Simulation summary

SbOF3 (P212121) by r2SCAN shifted to the HSE06 gap => static index of refraction (electronic only) 1.62, high-frequency relative permittivity 2.62, optical constant n at 589 nm 1.64, double refraction at long wavelengths 0.066, double refraction for 589 nm light 0.074, Abbe value 41
potassium lithium yttrium fluoride (P21/c) by r2SCAN shifted to the HSE06 gap => static index of refraction (electronic only) 1.45, high-frequency relative permittivity 2.11, optical constant n at 589 nm 1.46, double refraction at long wavelengths 0.003, double refraction for 589 nm light 0.003, Abbe value 100
Li2B6O9F2 (Cc) by r2SCAN shifted to the HSE06 gap => static index of refraction (electronic only) 1.50, high-frequency relative permittivity 2.25, optical constant n at 589 nm 1.51, double refraction at long wavelengths 0.062, double refraction for 589 nm light 0.064, Abbe value 88
PuNpAc2N6 (P21/c) by r2SCAN shifted to the HSE06 gap => static index of refraction (electronic only) 2.96, high-frequency relative permittivity 8.77, optical constant n at 589 nm 3.35, double refraction at long wavelengths 0.206, double refraction for 589 nm light 0.350, lowest photon energy with direct absorption coefficient α_dir ≥ 1 μm⁻¹ 2.02 eV
CaMgBr4 (C2/m) by r2SCAN+rVV10 shifted to the HSE06 gap => static index of refraction (electronic only) 1.81, high-frequency relative permittivity 3.28, optical constant n at 589 nm 1.84, double refraction at long wavelengths 0.035, double refraction for 589 nm light 0.038, Abbe value 35
AlBiTeCl4 (I-4) by r2SCAN+rVV10 shifted to the HSE06 gap => static index of refraction (electronic only) 2.19, high-frequency relative permittivity 4.79, optical constant n at 589 nm 2.33, double refraction at long wavelengths 0.025, double refraction for 589 nm light 0.032, Abbe value 11
Sm2NdK3Se6 (C2/m) by r2SCAN+rVV10 shifted to the HSE06 gap => static index of refraction (electronic only) 2.29, high-frequency relative permittivity 5.26, optical constant n at 589 nm 2.45, double refraction at long wavelengths 0.137, double refraction for 589 nm light 0.191, Abbe value 9.9
Fe2CuRbBr8 (C2/m) by r2SCAN+U+rVV10 shifted to the HSE06 gap => static index of refraction (electronic only) 2.13, high-frequency relative permittivity 4.55, optical constant n at 589 nm 2.83, double refraction at long wavelengths 0.175, double refraction for 589 nm light 1.166, lowest photon energy with direct absorption coefficient α_dir ≥ 1 μm⁻¹ 1.84 eV
AgPSe2 (P212121) by r2SCAN+rVV10 shifted to the HSE06 gap => static index of refraction (electronic only) 2.79, high-frequency relative permittivity 7.80, optical constant n at 589 nm 3.23, double refraction at long wavelengths 0.271, double refraction for 589 nm light 0.500, lowest photon energy with direct absorption coefficient α_dir ≥ 1 μm⁻¹ 2.26 eV
Yb3P6O6N8 (P-3) by r2SCAN shifted to the HSE06 gap => static index of refraction (electronic only) 1.91, high-frequency relative permittivity 3.63, optical constant n at 589 nm 1.94, double refraction at long wavelengths 0.032, double refraction for 589 nm light 0.038, Abbe value 34
In3Sc2YSe6 (C2/m) by r2SCAN+rVV10 shifted to the HSE06 gap => static index of refraction (electronic only) 3.11, high-frequency relative permittivity 9.69, optical constant n at 589 nm 3.80, double refraction at long wavelengths 0.265, double refraction for 589 nm light 0.602, lowest photon energy with direct absorption coefficient α_dir ≥ 1 μm⁻¹ 1.72 eV
Ba4NaB3N6 (Im-3m) by r2SCAN shifted to the HSE06 gap => static index of refraction (electronic only) 2.00, high-frequency relative permittivity 4.01, optical constant n at 589 nm 2.06, Abbe value 22, lowest photon energy with direct absorption coefficient α_dir ≥ 1 μm⁻¹ 3.77 eV, computed onset energy in excess of the band gap E_g 0.56 eV